DFT results

CH3-functionalized amorphous SiO2 (4.1 Si-CH3 per nm²), one impact of a neutral 15 eV Ar atom, incident along the normal, on a line that passes 0.98 Å from H 1.2 Å above the top and 1.54 Å from H 1.4 Å above the top, slab at 0 K
functional: r²SCAN molecular dynamics
remark: one trajectory, not a mean; a learned potential made the glass
Ar projectile depth at deepest penetration (from the topmost host atom, positive downward): 0.17 angstrom
r_min(projectile–C) over the trajectory: 2.21 angstrom
r_min(projectile–H) over the trajectory: 1.84 angstrom
r_min(projectile–O) over the trajectory: 2.83 angstrom
r_min(projectile–Si) over the trajectory: 2.02 angstrom